Calculations on the reaction Ru(acac)2(CO)2 → Ru(acac)2(CO)* + CO (Ru(acac)2(CO)2 = bis(acetylacetonato)dicarbonylruthenium) on amorphous Al<sub>2</sub>O<sub>3</sub> with 7.2 OH/nm² (2.22 nm² cell) with r²SCAN+rVV10 (remark: an unconfirmed saddle; one patch of a glass that a learned potential made; the slab has a lower form) yield a Bader charge of the reacting O atom at the transition state of -1.49 e, a Bader charge of the reacting Ru atom at the transition state of 1.36 e and a Bader charge of the reacting C atom at the transition state of 1.19 e.

With r²SCAN+rVV10, we obtain for the reaction O-H* + Ru(EtCp)2 → O-Ru(EtCp)* + EtCpH (Ru(EtCp)2 = bis(ethylcyclopentadienyl)ruthenium) at a full inhibitor layer of aniline (bound by aniline + OH* → C6H6N* + H2O; 3.8 per nm²), less one molecule per cell, on disordered RuO<sub>2</sub> on Ru(0001) with an OH density of 3.8 nm⁻² (ruthenium native-oxide model) (1.57 nm² cell) (remark: not checked against measurements; one patch of a glass that a learned potential made) a reaction energy (from the separated reactants to the separated products) of 1.14 eV.

Calculations on (benzene)(1,3-cyclohexadiene)ruthenium adsorbed on a full inhibitor layer of aniline (bound by aniline → C6H6N* + ½ H2; 5.4 per nm²) on bare copper(111) (1.48 nm² cell) with transition-state theory on optB88-vdW//r²SCAN+rVV10 (remark: not checked against measurements; with estimated vibrations) yield a log10 of the rate constant of molecular desorption in s⁻¹ (150 °C) of 11.9.

Calculations on the reaction C4H9S* + H2 → BuSH + H* at a full inhibitor layer of butanethiol (bound by BuSH → C4H9S* + H*; 5.1 per nm²) on bare C54-TiSi2(001) (1.57 nm² cell, gas at 10 Pa) with transition-state theory on optB88-vdW//r²SCAN+rVV10 (remark: r2SCAN+rVV10 missed its lab check on layers' densities and losses; the slab has a lower form) yield a Arrhenius activation energy of desorption of the gaseous product (250 °C) of 1.52 eV and a log10 of the rate constant of desorption of the gaseous product in s⁻¹ (250 °C) of 3.4.

With transition-state theory on r²SCAN+rVV10, we obtain for the reaction [C8H18O3P]* + MoCl5 → Cl* + [C8H18O3P]MoCl4* at a full inhibitor layer of octylphosphonic acid (bound by OctPO3H2 → PC8H18O3* + ½ H2; 5.4 per nm²), less one molecule per cell, on bare W(110) (1.48 nm² cell, gas at 10 Pa) (remark: not checked against measurements; from a constrained structure, not a true saddle; the adsorbed precursor is ionized, so this holds only at about one per cell; the product can fall back, so it assumes a further step that takes 1 s; the reference layer relaxed to a lower form; with estimated vibrations) a log10 of the net rate per site in s⁻¹, ignoring competing reactions (250 °C) of 4.1, a log10 of the net rate per site in s⁻¹, ignoring competing reactions (400 °C) of 3.8 and a log10 of the net rate per site in s⁻¹, ignoring competing reactions (550 °C) of 0.9.

Calculations on the reaction RuH(chd)(CO)2* + H2 → RuH(chd)(CO)(H2)* + CO on Si(100)-(2×1), with one H on each dimer atom, carrying the product of Ru(chd)(CO)3 → Ru(chd)(CO)2* + CO (1.18 nm² cell) with rev-vdW-DF2//r²SCAN+rVV10 (remark: not checked against measurements; an unconfirmed saddle; other bonds change too; the saddle may be that of another motion) yield an activation barrier (from the adsorbed state) of 1.84 eV and a transition-state energy (relative to the separated reactants) of 1.77 eV.

Calculations on the reaction OH* + OctPO3H2 → C8H18O3P* + H2O (with further changes of bonds; OctPO3H2 = octylphosphonic acid) on amorphous HfO2 with 6.7 OH per nm² (2.39 nm² cell) with r²SCAN+rVV10 (remark: not checked against measurements; one patch of a glass that a learned potential made; other bonds change too) yield a reaction energy (from the separated reactants to the separated products) of -2.58 eV.

Calculations on the reaction O-[C6H11]* + Ru(EtCp)2 → O-Ru(EtCp)* + [C6H11]EtCp* (Ru(EtCp)2 = bis(ethylcyclopentadienyl)ruthenium) at a full inhibitor layer of 3-hexyne (bound by hexyne + H* → C6H11*; 2.8 per nm²), less one molecule per cell, on wurtzite CoO(0001) with 5.7 bridging OH per nm² (a model of cobalt's native oxide) (1.40 nm² cell, gas at 10 Pa) with transition-state theory on optB88-vdW//r²SCAN+rVV10 (remark: not checked against measurements; a higher saddle may lie on the way; an unconfirmed saddle; the product can fall back, so it assumes a further step that takes 1 s; this method nearly closes the oxide's gap; with estimated vibrations) yield a log10 of the net rate per site in s⁻¹, ignoring competing reactions (150 °C) of -26.1, a log10 of the net rate per site in s⁻¹, ignoring competing reactions (250 °C) of -21.9 and a log10 of the net rate per site in s⁻¹, ignoring competing reactions (350 °C) of -20.6.

With optB88-vdW//r²SCAN+rVV10, we obtain for the reaction O-[C4H12NSi]* + Mo(NMe2)4 → O-Mo(NMe2)3* + [C4H12NSi]NMe2 (Mo(NMe2)4 = tetrakis(dimethylamido)molybdenum) at a full inhibitor layer of bis(dimethylamino)dimethylsilane (bound by SiMe2(NMe2)2 + H* → SiC4H12N* + C2H7N; 2.1 per nm²) on amorphous SiO<sub>2</sub> with 4.1 OH/nm² (1.45 nm² cell) (remark: not checked against measurements; one patch of a glass that a learned potential made; the slab has a lower form) a reaction energy (from the separated reactants to the separated products) of 0.33 eV.

With r²SCAN+rVV10, we obtain for the reaction [C6H5N]H* + AlHMe2 → [C6H5N]AlHMe* + CH4 (AlHMe2 = hydridodimethylaluminium) at a full inhibitor layer of aniline (bound by aniline → C6H6N* + ½ H2; 4.5 per nm²) on bare TiN(100) surface (1.78 nm² cell) (remark: not checked against measurements; the top may be a constrained point on the way into the layer) a transition-state energy (relative to the separated reactants) of 0.44 eV.

With HSE06-D3(BJ)//r²SCAN+rVV10, we obtain for the reaction N-H* + Cu(dmap)2 → N-Cu(dmap)* + Hdmap (Cu(dmap)2 = bis(1-dimethylamino-2-propoxo)copper) on amorphous Si3N4 with 4.3 NH2 and 4.3 NH per nm² (2.33 nm² cell) (remark: not checked against measurements; its edge-sharing tetrahedra may be unusually reactive; one patch of a glass that a learned potential made; the slab has a lower form) a reaction energy (from the separated reactants to the adsorbed products) of -1.04 eV, a reaction energy (from the separated reactants to the separated products) of -0.08 eV and a desorption energy of the gaseous product of 0.96 eV.

Calculations on an inhibitor layer of trimethoxy(propyl)silane (bound by Si(nPr)(OMe)3 → SiC6H15O3* + ½ H2) on bare Co(0001) (1.47 nm² cell) with rev-vdW-DF2//r²SCAN+rVV10 (remark: r2SCAN+rVV10 missed its lab check on layers' densities and losses; a molecule has in effect broken) yield a saturation coverage (until sites run out or further molecules gain over 0.5 eV less than the first) of 1.4 molecules per nm².